compound  space group  method  result
Pt6GaAl  P4/mmm  r2SCAN meta-GGA  average Pt Bader charge -0.53 e; average Ga Bader charge 0.97 e; average Al Bader charge 2.20 e
orthorhombic Ca2Pd8As  Amm2  r2SCAN meta-GGA  average Ca Bader charge 1.47 e; average Pd Bader charge -0.36 e; average As Bader charge -0.03 e
La3Ni2Rh6Pt  R-3m  r2SCAN meta-GGA  average La Bader charge 1.48 e; average Ni Bader charge -0.06 e; average Rh Bader charge -0.56 e; average Pt Bader charge -0.98 e
monoclinic Rb2UGeTe4  P2/m  r2SCAN+rVV10  average Rb Bader charge 0.77 e; average U Bader charge 1.78 e; average Ge Bader charge 0.56 e; average Te Bader charge -0.97 e
Au5Sn7  C2/m  r2SCAN meta-GGA  average Au Bader charge -0.89 e; average Sn Bader charge 0.63 e
cubic TaFe4Ni  F-43m  r2SCAN meta-GGA  average Ta Bader charge 1.15 e; average Fe Bader charge -0.23 e; average Ni Bader charge -0.25 e
hexagonal Hf3NiPd2Al3  P-62m  r2SCAN meta-GGA  average Hf Bader charge 1.62 e; average Ni Bader charge -3.12 e; average Pd Bader charge -2.50 e; average Al Bader charge 1.09 e
cubic AgMn4Se8  F-43m  r2SCAN meta-GGA  average Ag Bader charge 0.34 e; average Mn Bader charge 1.18 e; average Se Bader charge -0.63 e
Mg14MnBi  P-6m2  r2SCAN meta-GGA  average Mn Bader charge -3.66 e; average Bi Bader charge -2.55 e
SrMg3Cu  P21/m  r2SCAN meta-GGA  average Sr Bader charge 1.22 e; average Mg Bader charge 0.48 e; average Cu Bader charge -2.65 e
monoclinic C4H12F10N2Th2  P21/c  r2SCAN+rVV10  average N Bader charge -1.13 e; average H Bader charge 0.25 e; average Th Bader charge 3.06 e; average C Bader charge 0.27 e; average F Bader charge -0.79 e
monoclinic C6H10ClNO  C2/c  r2SCAN+rVV10  average C Bader charge 0.34 e; average H Bader charge 0.08 e; average O Bader charge -1.25 e; average N Bader charge -1.34 e; average Cl Bader charge -0.30 e